PBEsol run on zinc and tantalum co-doped GaN, rocksalt phase, at 4.17% and 2.08% of the cation sites, respectively, fully relaxed, single Ga45Zn2TaN48 SQS (remark: the same calculation in r2SCAN+rVV10 missed its lab check) finished: energy relative to the wurtzite phase = 801.2 meV per formula unit
r2SCAN+rVV10 run on zinc blende Ga0.75Sc0.25N with La on 16.7% of the cation sites, stress-free, one quasi-random Ga28Sc12La8N48 cell (remark: not checked against measurements) finished: energy relative to the wurtzite phase = 48.7 meV per formula unit
r2SCAN+rVV10 run on zinc-blende-type GaN alloyed with Be and Sn at cation fractions of 16.7% and 16.7%, respectively, fully relaxed, single Ga32Be8Sn8N48 SQS (remark: not checked against measurements) finished: energy relative to the wurtzite phase = -6.2 meV per formula unit
r2SCAN+rVV10 run on Al0.75Sc0.25N in the sodium chloride structure with Be occupying 4.17% of the cation positions and O occupying 4.17% of the anion positions, fully relaxed, single Al34Sc12Be2N46O2 SQS (remark: this method missed its lab check) finished: energy relative to the wurtzite phase = 172.6 meV per formula unit
HSE06 on r2SCAN+rVV10 geometries run on AlN with dual cation substitution by Ca (16.7%) and Ta (8.33%) in the layered-hexagonal (h-BN-type) phase, layers held planar, fully relaxed, single Al36Ca8Ta4N48 SQS (remark: not checked against measurements) finished: energy relative to the wurtzite phase = 204.0 meV per formula unit
LDA run on zinc blende Al0.75Sc0.25N with Ga on 25% of the cation sites, stress-free, one quasi-random Al24Sc12Ga12N48 cell (remark: not checked against measurements) finished: energy relative to the wurtzite phase = 78.8 meV per formula unit
PBEsol run on h-BN-like bulk AlN (layers kept flat) with 12.5% of the cations replaced by Be and 4.17% of the N atoms removed for charge compensation, fully relaxed, single Al42Be6N46 SQS (remark: not checked against measurements) finished: energy relative to the wurtzite phase = 174.3 meV per formula unit
PBEsol run on cubic rocksalt (B1) ZnO with 41.7% cadmium substitution on the cation sublattice, fully relaxed, single Zn28Cd20O48 SQS (remark: the same calculation in r2SCAN+rVV10 missed its lab check) finished: energy relative to the wurtzite phase = 134.8 meV per formula unit
PBEsol run on GaN with dual cation substitution by Ca (8.33%) and Ge (8.33%) in the layered-hexagonal (h-BN-type) phase, layers held planar, fully relaxed, single Ga40Ca4Ge4N48 SQS (remark: not checked against measurements) finished: energy relative to the wurtzite phase = 394.7 meV per formula unit
HSE06 on r2SCAN+rVV10 geometries run on B3-type Al0.67Sc0.33N with La at 12.5% cation-site occupancy, fully relaxed, single Al26Sc16La6N48 SQS (remark: not checked against measurements) finished: energy relative to the wurtzite phase = 125.8 meV per formula unit
r2SCAN+rVV10 run on cation-deficient rocksalt Al0.67Sc0.33N with 6.25% Ti and 2.08% compensating vacancies on the cation sublattice, fully relaxed, single Al28Sc16Ti3N48 SQS (remark: this method missed its lab check) finished: energy relative to the wurtzite phase = 42.8 meV per formula unit
r2SCAN+rVV10 run on zinc blende GaN with Mg on 4.17% of the cation sites and Nb on 2.08% of the cation sites, stress-free, one quasi-random Ga45Mg2NbN48 cell (remark: not checked against measurements) finished: energy relative to the wurtzite phase = 25.6 meV per formula unit
r2SCAN+rVV10 run on zinc blende AlN doped with Hf on 18.8% of cation sites, charge-compensated by cation vacancies on 6.25% of cation sites, fully relaxed, single Al36Hf9N48 SQS (remark: not checked against measurements) finished: energy relative to the wurtzite phase = 92.7 meV per formula unit
r2SCAN+rVV10 run on zinc blende AlN with Zn on 16.7% of the cation sites and Ta on 8.33% of the cation sites, stress-free, one quasi-random Al36Zn8Ta4N48 cell (remark: not checked against measurements) finished: energy relative to the wurtzite phase = 90.4 meV per formula unit
PBEsol run on GaN with dual cation substitution by Mg (33.3%) and Nb (16.7%) in the layered-hexagonal (h-BN-type) phase, layers held planar, fully relaxed, single Ga24Mg16Nb8N48 SQS (remark: not checked against measurements) finished: energy relative to the wurtzite phase = 101.4 meV per formula unit
r²SCAN run on zinc-blende-type AlN alloyed with Mg and Ta at cation fractions of 8.33% and 4.17%, respectively, fully relaxed, single Al42Mg4Ta2N48 SQS (remark: not checked against measurements) finished: energy relative to the wurtzite phase = 94.3 meV per formula unit
HSE06 on r2SCAN+rVV10 geometries run on layered hexagonal (held flat) GaN with As on 8.33% of the anion sites, σ = 0, Ga48N44As4 supercell (remark: not checked against measurements) finished: energy relative to the wurtzite phase = 532.2 meV per formula unit
r2SCAN+rVV10 run on h-BN-like AlN with 18.8% Si and 6.25% compensating vacancies on the cation sublattice, constrained to be planar, fully relaxed, single Al36Si9N48 SQS (remark: not checked against measurements) finished: energy relative to the wurtzite phase = 230.8 meV per formula unit
r²SCAN run on cubic rocksalt (B1) AlN with 8.33% lutetium substitution on the cation sublattice, fully relaxed, single Al44Lu4N48 SQS (remark: the same calculation in r2SCAN+rVV10 missed its lab check) finished: energy relative to the wurtzite phase = 350.6 meV per formula unit
PBEsol run on rock salt GaN with Lu on 50% of the cation sites, stress-free, one quasi-random Ga24Lu24N48 cell (remark: the same calculation in r2SCAN+rVV10 missed its lab check) finished: energy relative to the wurtzite phase = 207.8 meV per formula unit
HSE06 on r2SCAN+rVV10 geometries run on B3-type AlN with Sc at 16.7% cation-site occupancy, fully relaxed, single Al40Sc8N48 SQS (remark: not checked against measurements) finished: energy relative to the wurtzite phase = 47.0 meV per formula unit
HSE06 on r2SCAN+rVV10 geometries run on h-BN-like bulk Al0.75Sc0.25N (layers kept flat) with 12.5% of the cations replaced by Ca and 4.17% of the N atoms removed for charge compensation, fully relaxed, single Al30Sc12Ca6N46 SQS (remark: not checked against measurements; an electronic state is unsure) finished: energy relative to the wurtzite phase = 85.3 meV per formula unit
PBEsol run on zinc blende AlN with Ca on 16.7% of the cation sites and Zr on 16.7% of the cation sites, stress-free, one quasi-random Al32Ca8Zr8N48 cell (remark: not checked against measurements) finished: energy relative to the wurtzite phase = 71.2 meV per formula unit
r2SCAN+rVV10 run on zinc-blende AlN doped with 6.25% Zn on the cation sublattice and compensated by 2.08% vacancies on the N sublattice, fully relaxed, single Al45Zn3N47 SQS (remark: not checked against measurements) finished: energy relative to the wurtzite phase = 28.2 meV per formula unit
HSE06 on r2SCAN+rVV10 geometries run on h-BN-like AlN with 16.7% Gd substitution on the cation sublattice, layers constrained to be planar, fully relaxed, single Al40Gd8N48 SQS (remark: not checked against measurements) finished: energy relative to the wurtzite phase = 260.8 meV per formula unit
HSE06 on r2SCAN+rVV10 geometries run on B3-type Al0.75Sc0.25N with La at 2.08% cation-site occupancy, fully relaxed, single Al35Sc12LaN48 SQS (remark: not checked against measurements) finished: energy relative to the wurtzite phase = 113.2 meV per formula unit
PBEsol run on rock salt AlN with Zn on 6.25% of the cation sites and W on 2.08% of the cation sites, stress-free, one quasi-random Al44Zn3WN48 cell (remark: the same calculation in r2SCAN+rVV10 missed its lab check) finished: energy relative to the wurtzite phase = 221.9 meV per formula unit
LDA run on h-BN-like AlN with 8.33% Ga substitution on the cation sublattice, layers constrained to be planar, fully relaxed, single Al44Ga4N48 SQS (remark: not checked against measurements) finished: energy relative to the wurtzite phase = 220.7 meV per formula unit
r²SCAN run on Fm3̄m Al0.75Sc0.25N with oxygen on 12.5% of its anion sites and charge-compensating vacancies on 4.17% of its cation sites, fully relaxed, single Al34Sc12N42O6 SQS (remark: the same calculation in r2SCAN+rVV10 missed its lab check) finished: energy relative to the wurtzite phase = 177.0 meV per formula unit
HSE06 on r2SCAN+rVV10 geometries run on rock salt Al0.67Sc0.33N with Mg on 12.5% of the cation sites and compensating vacancies on 4.17% of the N sites, stress-free, one quasi-random Al26Sc16Mg6N46 cell (remark: the same calculation in r2SCAN+rVV10 missed its lab check) finished: energy relative to the wurtzite phase = 17.8 meV per formula unit
PBEsol run on cation-deficient rocksalt GaN with 12.5% Si and 4.17% compensating vacancies on the cation sublattice, fully relaxed, single Ga40Si6N48 SQS (remark: the same calculation in r2SCAN+rVV10 missed its lab check) finished: energy relative to the wurtzite phase = 735.5 meV per formula unit
PBEsol run on zinc blende AlN with Zn on 25% of the cation sites and V on 12.5% of the cation sites, stress-free, one quasi-random Al30Zn12V6N48 cell (remark: not checked against measurements) finished: energy relative to the wurtzite phase = 30.9 meV per formula unit